Calculated properties

[r2SCAN+rVV10] α-cristobalite SiO2(101) with 4.9 F per nm², ligand transfer F* + CF3COOH → CF3COO* + HF, which hands CF3COO to a top Si atom (originally bonded to 3 O and 1 F), 1.63 nm² cell: atomic charge of the reacting Si atom at the transition state from Bader analysis = 3.36 e, atomic charge of the reacting F atom at the transition state from Bader analysis = -0.80 e, atomic charge of the reacting H atom at the transition state from Bader analysis = 0.70 e